Computed values

r2SCAN predicts that a (100) thin film of BaMgAsF (thickness ≈ 11 Å, indices referred to the ordered cell, P substituted for the outermost As) has an ionization potential of 3.81 eV.